1. monoclinic Co-Al compound Co$_2$Al$_9$ [P2$_1$/c], isolated Bi solute atom: r²SCAN (remark: it replaces Al; with a chemical potential of -0.06 eV for the replaced atom) enthalpy of solution from the pure element 1.71 eV
2. tetragonal scandium zirconium nitride ScZrN$_2$ [P4/mmm], isolated Ni solute atom: r²SCAN (remark: it replaces Sc; with a chemical potential of -3.49 eV for the replaced atom) enthalpy of solution from the pure element 1.40 eV
3. CuAu-I-type MnIr, isolated Sc solute atom: r²SCAN (remark: it replaces Mn; with a chemical potential of -0.91 eV for the replaced atom) enthalpy of solution from the pure element -1.26 eV
4. cubic Ti$_3$Sb, isolated Mn solute atom: r²SCAN (remark: it replaces Sb; with a chemical potential of -1.78 eV for the replaced atom) enthalpy of solution from the pure element -0.31 eV
5. tetragonal barium magnesium germanide BaMg$_2$Ge$_2$ [I4/mmm], isolated As solute atom: r²SCAN (remark: it replaces Ge; with a chemical potential of -0.59 eV for the replaced atom) enthalpy of solution from the pure element -1.46 eV
6. C49 TiSi2 [Cmcm], dilute Pt solute: r²SCAN (remark: it replaces Si; with a chemical potential of -0.05 eV for the replaced atom) enthalpy of solution from the pure element -0.97 eV
7. La3HfBi5 [P63/mcm], dilute Zn solute: r²SCAN+rVV10 (remark: it replaces Hf; with a chemical potential of -0.98 eV for the replaced atom) enthalpy of solution from the pure element 0.81 eV
8. hexagonal chromium niobium sulfide CrNb$_4$S$_8$ [P6$_3$/mmc], isolated Sn solute atom: r²SCAN (remark: it replaces Cr; with a chemical potential of -2.48 eV for the replaced atom) enthalpy of solution from the pure element 0.07 eV